## TaWSSe3 (P3m1), neutral point defect V_Ta (next to 6 Se), 36-atom simulation cell, with respect to the elemental phases
HSE results
remark: doubtful: it includes the strain energy of another functional's geometry
ΔE_f: 4.97 eV

## Ni3Au3InSn5 (P3m1), neutral point defect Au_Ni (site 2 of 3), 36-atom simulation cell, with respect to the elemental phases
GGA-PBEsol results
ΔE_f: 0.54 eV

## Pd2AuBi4 (R-3m), neutral point defect Pd_Au, 28-atom simulation cell, with respect to the elemental phases
r²SCAN results
ΔE_f: -0.29 eV

## Hf4NbN4 (I4/m), neutral point defect N_i, 36-atom simulation cell, with respect to the elemental phases
r²SCAN results
remark: doubtful
ΔE_f: -2.65 eV

## BaAu12 (C2/m), neutral Au vacancy (site 4 of 6), 26-atom cell, Au-rich
r²SCAN results
remark: doubtful: it includes the strain energy of another functional's geometry
ΔE_f: 0.05 eV

## MnPd3 (P6_3/mmc), neutral point defect V_Pd, 24-site supercell, μ_Mn at the Mn-rich limit
r²SCAN results
ΔE_f: 0.90 eV

## CsNaMg2Sb2 (P4mm), neutral Sb vacancy (site 2 of 2), 24-atom cell, from the pure elements
optB88-vdW results
remark: doubtful: it includes the strain energy of another functional's geometry
ΔE_f: 2.89 eV

## Co3Ni4Al7 (Pm), neutral Co vacancy (site 2 of 3), 28-atom cell, from the pure elements
SOGGA results
remark: doubtful: it includes the strain energy of another functional's geometry
ΔE_f: 1.21 eV

## HfGe2SiO8 (Pm), neutral point defect V_Ge (site 1 of 2), 48-atom simulation cell, with respect to the elemental phases
r²SCAN results
ΔE_f: 12.06 eV

## ZrCd3 (Pm-3m), neutral Cd-on-Zr antisite, 32-atom cell, Cd-rich
GGA-PBEsol results
ΔE_f: 0.41 eV

## AuCuIn2Sn4 (P3m1), neutral point defect In_Cu, 32-atom simulation cell, with respect to the elemental phases
LDA results
remark: doubtful: it includes the strain energy of another functional's geometry
ΔE_f: 0.06 eV

## MgCdSSe (Cm), neutral Cd interstitial, 36-atom cell, from the pure elements
r²SCAN results
ΔE_f: 2.81 eV

## pyrochlore Hg2Sb2O7, neutral point defect Hg_Sb, 44-atom simulation cell, with respect to the elemental phases
PET-OMat-S+D3(BJ) (machine-learned potential) results
ΔE_f: 7.41 eV

## BaCaIrGa (R3m), neutral point defect Ga_Ir, 28-atom simulation cell, with respect to the elemental phases
GGA-PBEsol results
ΔE_f: 0.18 eV

## TiRhAs (P31m), neutral point defect V_As (next to 6 Rh and 3 Ti), 27-atom simulation cell, with respect to the elemental phases
GGA-PBEsol results
ΔE_f: 1.93 eV

## Pd3NiSe4 (P4_2/m), neutral point defect V_Se, 32-atom simulation cell, with respect to the elemental phases
r²SCAN results
ΔE_f: 3.14 eV

## Ti3CrC4 (R-3m), neutral point defect V_Ti (site 2 of 2), 32-atom simulation cell, with respect to the elemental phases
GGA-PBEsol results
ΔE_f: 8.91 eV

## Ca3Ni4Si4 (I-43m), neutral point defect V_Ca, 33-atom simulation cell, with respect to the elemental phases
MACE-MPA-0 (machine-learned potential) results
ΔE_f: 2.15 eV

## FeNi9Zn2 (P4/mmm), neutral point defect Fe_Zn, 48-atom simulation cell, with respect to the elemental phases
BEEF-vdW results
remark: doubtful: it includes the strain energy of another functional's geometry
ΔE_f: -0.07 eV

## Cd2Sn2AsSb3 (C2), neutral point defect As_Sn, 32-atom simulation cell, with respect to the elemental phases
r²SCAN results
ΔE_f: 0.98 eV

## Ca2SnS4 (Ama2), neutral point defect V_S (site 3 of 3), 28-atom simulation cell, with respect to the elemental phases
PET-MAD-S 1.6+D3(BJ) (machine-learned potential) results
ΔE_f: 1.68 eV

## Sc3ZnO (P6_3/m), neutral point defect C_i, 30-atom simulation cell, with respect to the elemental phases
HSE results
remark: doubtful: it includes the strain energy of another functional's geometry
ΔE_f: -0.38 eV

## Mg6CdZnS8 (P4/mmm), neutral point defect Cd_Mg (site 1 of 3), 32-atom simulation cell, with respect to the elemental phases
SevenNet-l3i5 (machine-learned potential) results
ΔE_f: 1.94 eV

## Ca3Pt7Cu2 (C2/m), neutral Cu-on-Pt antisite (6-fold site), 36-atom cell, from the pure elements
r²SCAN results
ΔE_f: 0.66 eV

## MgLa2Sn9 (P4/mmm), neutral La vacancy, 24-atom cell, from the pure elements
MS-PBEl results
remark: doubtful: it includes the strain energy of another functional's geometry
ΔE_f: 2.99 eV

## La2Pt4ZnGa3 (P-4m2), neutral point defect La_Ga (5-fold site), 30-atom simulation cell, with respect to the elemental phases
PET-OMAD-S (machine-learned potential) results
ΔE_f: 0.86 eV

## BaIrRhP2 (I-4m2), neutral point defect V_Ba, 25-atom simulation cell, with respect to the elemental phases
r²SCAN results
ΔE_f: 2.37 eV

## In2Al2NP3 (P3m1), neutral point defect V_N, 32-atom simulation cell, with respect to the elemental phases
GGA-PBEsol results
ΔE_f: 0.66 eV

## ordered CaTe0.75Se0.25 (Pm-3m), neutral point defect V_Te, 32-atom simulation cell, with respect to the elemental phases
GGA-PBEsol results
ΔE_f: 3.91 eV

## La3ScO (Pm-3m), neutral point defect H_i, 35-atom simulation cell, with respect to the elemental phases
LDA results
remark: doubtful: it includes the strain energy of another functional's geometry
ΔE_f: -0.90 eV

## In2Ga2S3Se3 (Cm), neutral Ga interstitial, 30-atom cell, from the pure elements
LDA results
remark: doubtful: it includes the strain energy of another functional's geometry
ΔE_f: -0.67 eV

## CaAu (Cmcm), neutral point defect V_Au, 24-site supercell, μ_Au at the Au-rich limit
r²SCAN results
ΔE_f: 1.64 eV